First-principles data

| crystal | symmetry | case | theory | remark | average magnitude of the atomic magnetic moments [Bohr magnetons] | max. abs. site magnetic moment [Bohr magnetons] |
|---|---|---|---|---|---|---|
| MoSi2 | I4/mmm, no. 139 | antisite mixing between the sublattices, long-range order parameter S = 0.90 (S = 1 fully ordered, S = 0 fully random), ferromagnetic starting moments | r²SCAN on PBEsol geometries | this functional tends to overestimate metals' moments; relaxed without spin | 0.00 | 0.38 |